First-principles data

Task: estimate the DD-PBE0 on HSE06 geometries result for Ag on Si's site in 4H-SiC [P63mc] (4H polytype, charge -2, spin 1/2, on the hexagonal site of Si, about C1 symmetry, nucleus: C with 3 Si at 1.81 to 1.84 Å and 1 Ag at 2.15 Å, with the most spin).
Answer: carbon-13 contact hyperfine coupling 33.5 MHz, dipolar ¹³C hyperfine coupling constant T (A∥ = a_iso + 2T) 28.6 MHz and site spin magnetisation (Voronoi-cell integration) 0.291 electrons

Task: estimate the DD-PBE0 on HSE06 geometries result for the point defect Ag_C in carbon [No. 227] (charge +1, spin 1, about C3v symmetry, nucleus: C with 4 C at 1.48 to 1.56 Å, 1.48 Å from the atom with the most spin, mean of 6 alike).
Answer: carbon-13 contact hyperfine coupling -6.90 MHz, dipolar ¹³C hyperfine coupling constant T (A∥ = a_iso + 2T) 0.88 MHz and site spin magnetisation (Voronoi-cell integration) 0.009 electrons